Calculated properties

TaNbMo2C2 (space group P3m1), Sc substituting for Ta, 1 in 4; r²SCAN; mean density of states in a window of roughly ±0.4 eV centred on E_F: 0.377 states/eV per atom
cubic spinel CuCr2O4, neutral O-site vacancy (V_O), 28-atom simulation cell; PBEsol; mean density of states in a window of roughly ±0.4 eV centred on E_F: 0.539 states/eV per atom; spin polarisation near the Fermi level: 91.40 %; total magnetization of the cell: 22 Bohr magnetons; maximum local spin moment: 2.447 Bohr magnetons
Pd1 Rh3 Y4 (space group P4/mmm), neutral Pd-site vacancy (V_Pd), 32-atom simulation cell; HISS; mean density of states in a window of roughly ±0.4 eV centred on E_F: 0.422 states/eV per atom
Hf4 S1 Se9 Ta1 (space group P1); LDA; mean density of states in a window of roughly ±0.4 eV centred on E_F: 0.276 states/eV per atom
Sb3 Sc4 Te1 (space group Cmmm); r²SCAN+SOC; mean density of states in a window of roughly ±0.4 eV centred on E_F: 0.345 states/eV per atom
Ge3 Mg4 Sr1 (space group P4/mmm), K on the Sr site (K_Sr), 1 of 4 replaced; r²SCAN; mean density of states in a window of roughly ±0.4 eV centred on E_F: 0.161 states/eV per atom
hexagonal Cr2N, W on the Cr site (W_Cr), 1 of 18 replaced; OFR2; mean density of states in a window of roughly ±0.4 eV centred on E_F: 1.060 states/eV per atom
VFe4Au (space group F-43m), neutral Fe vacancy, 24-atom cell; r²SCAN (remark: doubtful); mean density of states in a window of roughly ±0.4 eV centred on E_F: 0.611 states/eV per atom; spin polarisation near the Fermi level: -49.36 %; total magnetization of the cell: 28.63 Bohr magnetons; maximum local spin moment: 2.864 Bohr magnetons